compound; space group; system; method; remark; ¹⁸³W isotropic hyperfine coupling constant [MHz]
GaInO₄Zn; P2/m; Zn_{Ga}–W_{In} pair, Ga and Zn ordered in rows, charge +1, spin 1/2, on the In site with 6 O at a mean 2.19 Å, about C1 symmetry, nucleus: W with 6 O at 1.87 to 2.07 Å, part of the defect and with the most spin; DD-PBE0 on HSE06 geometries; "transition-metal guests' couplings missed their lab check; much of the isotropic part may be the PAW potential's error; the PAW potential made test molecules' isotropic parts too large; the orbital term is left out, and may be large; the isotropic part lacks core polarization"; -151
HfZrO4; Pc; C on O's site next to W on Hf's site, polar orthorhombic phase, Hf and Zr in alternate (001) planes, charge +1, spin 1/2, on the O site with 2 Hf and 1 Zr at a mean 2.11 Å, about C1 symmetry, nucleus: W with 1 C at 1.85 Å and 6 O at 1.99 to 2.28 Å, part of the defect, 1.85 Å from the atom with the most spin; HSE06; "transition-metal guests' couplings missed their lab check; this charge is never the stable one; much of the isotropic part may be the PAW potential's error; the PAW potential made test molecules' isotropic parts too large; the orbital term is left out, and may be large; the isotropic part lacks core polarization; in a test radical the isotropic part was over 25% off the all-electron value"; -45.6
wurtzite AlN; P6₃mc; W_{Al}, charge +1, spin 1, about C3v symmetry, nucleus: W with 5 N at 1.97 to 2.72 Å, part of the defect and with the most spin; HSE06; "transition-metal guests' couplings missed their lab check; much of the isotropic part may be the PAW potential's error; the PAW potential made test molecules' isotropic parts too large; the orbital term is left out, and may be large; the isotropic part lacks core polarization; in a test radical the isotropic part was over 25% off the all-electron value"; -131
baddeleyite-type HfO₂; -; W_{Hf}–Mg_{Hf} pair, charge +1, spin 1/2, about C1 symmetry, nucleus: W with 7 O at 1.80 to 2.24 Å, part of the defect, 3.7 Å from the atom with the most spin; PBEsol on HSE06 geometries; "transition-metal guests' couplings missed their lab check; this charge is never the stable one; the PAW potential made test molecules' isotropic parts too large; the isotropic part lacks core polarization"; -0.60